DFT results

Crystal & Space group & Theory & Formation enthalpy [eV per atom] \\
\hline
Cu2ZnO4 & #156 & r²SCAN & -0.9 \\
Cs3U2NpS9 & #164 & r²SCAN+rVV10 & -1.6 \\
AcNp2O8 & #12 & r²SCAN & -3.0 \\
Sc2Ru3Ga & #166 & r²SCAN & -0.5 \\